Simulation summary

crystal & case & method & remark & ⁷¹Ga C_Q [MHz] \\
\hline
a-InGaZnO (In:Ga:Zn = 2:3:1) & Ga atom (bonded to 5 O; 2.34 Å from the defect) at interstitial H (charge -1; as a hydroxyl; nearest metals Ga at 2.3 Å, Ga at 2.3 Å, Ga at 2.7 Å, In at 2.8 Å and In at 2.9 Å) & LAK on r2SCAN geometries & such values missed their lab check; a learned potential made the glass; metals trap two of the electrons, and in HSE06 such forms are almost never as stable as charge +1 & -17.0 \\